Calculated properties

ordered Hf0.5Zr0.5O2 (Pc, #7), Ga–C complex (Ga_Hf–C_O), polar orthorhombic phase, Hf and Zr in alternate (001) planes, charge 0, spin 1/2, on the O site with 2 Hf and 1 Zr at a mean 2.11 Å, about C1 symmetry, nucleus: O with 2 Zr at 2.03 to 2.16 Å and 1 Hf at 2.07 Å, 2.7 Å from the atom with the most spin by HSE (remark: this charge is never the stable one) -> ¹⁷O A-tensor eigenvalue of smallest magnitude -7.36 MHz, principal component of A(¹⁷O) with the second-largest magnitude -7.58 MHz, ¹⁷O principal hyperfine coupling constant (largest in magnitude) -21.9 MHz, A_iso^core(¹⁷O) 3.75 MHz
corundum (aluminum oxide), Y–C complex (Y_Al–C_O), charge 0, spin 1, about C1 symmetry, nucleus: O with 4 Al at 1.85 to 1.97 Å, 2.65 Å from the atom with the most spin by HSE -> ¹⁷O A-tensor eigenvalue of smallest magnitude -11.6 MHz, principal component of A(¹⁷O) with the second-largest magnitude -11.7 MHz, ¹⁷O principal hyperfine coupling constant (largest in magnitude) -22.9 MHz, A_iso^core(¹⁷O) 2.66 MHz
baddeleyite-type hafnia, Pd substituting for Hf (Pd_Hf), charge -3, spin 1/2, about C1 symmetry, nucleus: O with 3 Hf at 2.11 to 2.16 Å and 1 Pd at 2.26 Å, 2.26 Å from the atom with the most spin by HSE -> ¹⁷O A-tensor eigenvalue of smallest magnitude -42.3 MHz, principal component of A(¹⁷O) with the second-largest magnitude -42.7 MHz, ¹⁷O principal hyperfine coupling constant (largest in magnitude) -78.2 MHz, A_iso^core(¹⁷O) 9.04 MHz